Calculated properties

When a neutral vacancy on the silicon sublattice (V_{Si}) in GdFeSi (space group P4/nmm, #129) (24-atom host supercell, chemical potentials taken from the elemental phases) is calculated with PBEsol (remark: doubtful), the formation energy is 4.2 eV.

When a neutral C interstitial in Mg3ZrPt2 (space group Pmc21) (24-atom cell, from the pure elements) is calculated with MACE-MPA-0 (machine-learned potential), the formation energy is 1.1 eV.

We ran PBEsol on a neutral vacancy on the gallium sublattice (V_{Ga}) (11-fold site) in BaNi₄Ga₆ (space group P6̄m2, #187) (33-atom host supercell, chemical potentials taken from the elemental phases) and found that its formation energy is 2.3 eV.

When a neutral vacancy on the sulfur sublattice (V_{S}) (site 1 of 4) in TaNb₂WS₈ (space group Imm2, #44) (24-atom host supercell, chemical potentials taken from the elemental phases) is calculated with PET-OMat-S (machine-learned potential) (remark: doubtful: it includes the strain energy of another functional's geometry), the formation energy is 3.6 eV.

When a neutral silver-on-ruthenium antisite (Ag_{Ru}) in RuAgCuO₄ (space group Imma, #74) (28-atom host supercell, chemical potentials taken from the elemental phases) is calculated with PET-OMat-S (machine-learned potential), the formation energy is 2.3 eV.

We ran HSE06 on a neutral vacancy on the tungsten sublattice (V_{W}) (site 2 of 3) in W₃SnS₇Se (space group P3m1, #156) (36-atom host supercell, chemical potentials taken from the elemental phases) (remark: doubtful: it includes the strain energy of another functional's geometry) and found that its formation energy is 5.8 eV.

When a neutral Cd vacancy in PbCdSn2Te4 (space group P2/m) (32-atom cell, from the pure elements) is calculated with HSE06 (remark: doubtful: it includes the strain energy of another functional's geometry), the formation energy is 1.2 eV.

When a neutral calcium-on-lithium antisite (Ca_{Li}) (site 2 of 2) in Li₂CaPbCl₆ (space group R3, #146) (30-atom host supercell, chemical potentials taken from the elemental phases) is calculated with LDA (remark: doubtful: it includes the strain energy of another functional's geometry), the formation energy is -0.6 eV.

When a neutral La vacancy (next to 3 Pt and 4 Zn) in La4Pt3Zn (space group Pmm2) (32-atom cell, from the pure elements) is calculated with r²SCAN+SOC (remark: doubtful: it includes the strain energy of another functional's geometry), the formation energy is 2.6 eV.

We ran LDA on a neutral vacancy on the tellurium sublattice (V_{Te}) in a sheet of GeTe (supercell of 36 atoms, under germanium-rich conditions) (remark: doubtful: it includes the strain energy of another functional's geometry) and found that its formation energy is 2.0 eV.

When a neutral vacancy on the silicon sublattice (V_{Si}) (4-fold site) in Pt₂GeSi₂ (space group P1̄, #2) (30-atom host supercell, chemical potentials taken from the elemental phases) is calculated with r²SCAN+D3(BJ) (remark: doubtful: it includes the strain energy of another functional's geometry), the formation energy is 2.1 eV.

When a neutral As vacancy in MgAg2AsS4 (space group I-4) (32-atom cell, from the pure elements) is calculated with r²SCAN, the formation energy is 1.6 eV.